At the HSE12s level, Ga5PAs3Sb [R3m, rhombohedral] shows a calculated lowest direct band-gap energy E_dir of 0.500 eV.